DFT results

According to sX-LDA, BaCu<sub>2</sub>O<sub>2</sub> in I4<sub>1</sub>/amd has a computed band-gap energy of 2.98 eV. At the HISS level, In<sub>2</sub>B<sub>2</sub>N<sub>2</sub>SbAs in Cm shows an electronic DOS in a window of about ±0.2 eV centered on the Fermi energy of 0.033 states/eV per atom.